Calculated properties

| compound | system | theory | remark | band centre of the minority-spin Mn d states in the conduction band above the VBM [eV] | bottom of the minority-spin Mn d level in the conduction band above the valence band edge [eV] | maximum energy of the minority-spin Mn d level within the conduction band above the VBM [eV] | occupancy of the minority-spin Mn d level in the conduction band [%] | Mn character of the minority-spin Mn d resonance in the conduction band [%] |
|---|---|---|---|---|---|---|---|---|
| Mn-doped SiGe (F-43m, 6.25% of Si sites substituted, 1.5×10²¹ cm⁻³) | ordered alloy, periodic array of neutral dopants, at the undoped r2SCAN lattice, no spin-orbit coupling | LAK on r2SCAN geometries | not checked against measurements; its carriers are neither clearly free nor bound; the valence band edge is ill-defined | 1.94 | 1.14 | 3.60 | 0.0 | 56 |